Computed values

1. YAsV2O8 [I-4m2]: DFT (PBEsol) lowest ω_opt(Γ) (< 0 if imaginary) -202.8 cm-1, mean electronic dielectric constant ε∞ 5.895, isotropically averaged refractive index n(λ → ∞) 2.428, birefringence (ne − no) 0.335
2. Ca2La2O2S3 [C2/m]: MACE-MPA-0 (machine-learned potential) lowest ω_opt(Γ) (< 0 if imaginary) 75.38 cm-1
3. BTe [Fmm2]: PBEsol+D3(BJ) lowest ω_opt(Γ) (< 0 if imaginary) 83.17 cm-1
4. ZrTiMo₂Si₂ [P4mm]: PET-MAD-S 1.6 (machine-learned potential) lowest ω_opt(Γ) (< 0 if imaginary) 131.3 cm-1
5. YVS₄ [P-1], under 1 GPa: rVV10 lowest ω_opt(Γ) (< 0 if imaginary) 78.53 cm-1
6. CoPt₄Ni [P4/mmm], uniaxial strain ∥ [100]: +0.75%: MACE-MPA-0 (machine-learned potential) lowest ω_opt(Γ) (< 0 if imaginary) 63.98 cm-1
7. Cu₂SnSiO₆ [Pmm2], applied [100]–[010] shear of +0.75%: PET-OMat-S (machine-learned potential) (remark: not the ground state) lowest ω_opt(Γ) (< 0 if imaginary) 27.51 cm-1
8. PtCd₅ [Cmmm]: DFT (PBEsol) lowest ω_opt(Γ) (< 0 if imaginary) 69.38 cm-1
9. BaCuGe₃ [I4mm]: PET-OMat-S (machine-learned potential) lowest ω_opt(Γ) (< 0 if imaginary) 90.42 cm-1
10. PdAu2In [P4/mmm]: DFT (PBEsol) lowest ω_opt(Γ) (< 0 if imaginary) 74.25 cm-1, phonon-limited in-plane resistivity ρab at 300 K 11.20 μΩ·cm, phonon resistivity ρph parallel to c at T = 300 K 16.43 μΩ·cm, electron-phonon coupling constant λ 0.418, mean free path of electrons at 300 K 8.500 nm
11. Cd3ZnSe2Te2 [P3m1]: PET-OMat-S (machine-learned potential) lowest ω_opt(Γ) (< 0 if imaginary) 28.23 cm-1, κl,avg (300 K) 4.664 W/(m·K), lattice thermal conductivity κ⊥ (normal to c) at 300 K 4.795 W/(m·K), lattice contribution to the c-axis thermal conductivity at 300 K 4.402 W/(m·K), Tr(κL)/3 at 300 K with zero isotopic mass variance 4.743 W/(m·K)
12. CBrN [Pmmn], under 8 GPa: PBEsol+D3(BJ) lowest ω_opt(Γ) (< 0 if imaginary) 100.9 cm-1
13. ordered In₀.₂Ga₀.₈As [I-4m2]: GFN1-xTB (tight binding) lowest ω_opt(Γ) (< 0 if imaginary) 29.40 cm-1
14. Cs₃Rb₂LiSb₂ [R-3m]: SevenNet-0+D3(BJ) (machine-learned potential) lowest ω_opt(Γ) (< 0 if imaginary) 23.09 cm-1
15. Au₂GeSb [R3m]: DFT (PBEsol) lowest ω_opt(Γ) (< 0 if imaginary) 62.60 cm-1
16. 1T-HfSe₂ [P-3m1]: r2SCAN+D3(BJ) lowest ω_opt(Γ) (< 0 if imaginary) 105.8 cm-1, κl,avg (300 K) 8.970 W/(m·K), lattice thermal conductivity κ⊥ (normal to c) at 300 K 12.43 W/(m·K), lattice contribution to the c-axis thermal conductivity at 300 K 2.057 W/(m·K), Tr(κL)/3 at 300 K with zero isotopic mass variance 9.070 W/(m·K)
17. WSi₃C₄ [Amm2]: HSE12s lowest ω_opt(Γ) (< 0 if imaginary) 151.8 cm-1
18. Al₄Te₃SeAt₄ [P1], under 2 GPa: r2SCAN+D3(BJ) lowest ω_opt(Γ) (< 0 if imaginary) 29.15 cm-1
19. TiTa₂Ru [F-43m], under 9 GPa: AM05 lowest ω_opt(Γ) (< 0 if imaginary) 180.2 cm-1
20. LaAgSb₂ [P4/nmm]: DFT (PBEsol) lowest ω_opt(Γ) (< 0 if imaginary) 53.96 cm-1
21. TaVSi₂Sb₂ [P4mm]: DFT (PBEsol) lowest ω_opt(Γ) (< 0 if imaginary) 112.5 cm-1
22. Mg4ZnO5 [R3m]: DFT (PBEsol) lowest ω_opt(Γ) (< 0 if imaginary) 70.61 cm-1
23. NbRhNi₂ [P4/mmm]: DFT (PBEsol) lowest ω_opt(Γ) (< 0 if imaginary) 151.2 cm-1, phonon-limited in-plane resistivity ρab at 300 K 9.869 μΩ·cm, phonon resistivity ρph parallel to c at T = 300 K 10.67 μΩ·cm, electron-phonon coupling constant λ 0.072, mean free path of electrons at 300 K 50.01 nm
24. ordered Zr₀.₅Ti₀.₅Zn₂ [F-43m], under biaxial strain of +2.25% in the (001) plane, other dimensions fixed: PET-OMat-S (machine-learned potential) lowest ω_opt(Γ) (< 0 if imaginary) 88.60 cm-1